Simulation summary

Within transition-state theory on r2SCAN+rVV10 with PBEsol's prefactor, an isolated Cu adatom on Ru(0001) whose top layer contains Sb at a fraction of 1/4 (remark: not checked against measurements; the slab's magnetism may be an artefact; the added element's arrangement is assumed) is found to have a rate per path of hopping in the easiest direction (25 °C) of 560 s⁻¹, a rate per path of hopping in the easiest direction (100 °C) of 49000 s⁻¹, a rate per path of hopping in the easiest direction (250 °C) of 7.9e+06 s⁻¹ and a rate per path of hopping in the easiest direction (400 °C) of 1.3e+08 s⁻¹.
a single Ir adatom on 3% biaxially tensile-strained Cu(111) was studied in transition-state theory on PBEsol with r2SCAN+rVV10's prefactor (remark: not checked against measurements; functionals disagree on its spin; only a scale, as the barrier is under 3 kT), where its rate per path of hopping in the easiest direction (100 °C) equals 1.1e+11 s⁻¹, its rate per path of hopping in the easiest direction (250 °C) equals 2.4e+11 s⁻¹ and its rate per path of hopping in the easiest direction (400 °C) equals 3.7e+11 s⁻¹.